Calculated properties

aqueous cleavage of the Si-O bond of SiF2-O in the ring SiF2O(SiH2O)3 (a cluster model of SiO2) by OH⁻, 3 further explicit waters, etchant at 1 mol/L, associative path; ωB97M-V/C-PCM//B3LYP-D4 (remark: this method missed its lab check; the change with temperature is unreliable); log10 of the per-bond transition state theory rate in s⁻¹ at 80 °C in 1 M etchant: 4.0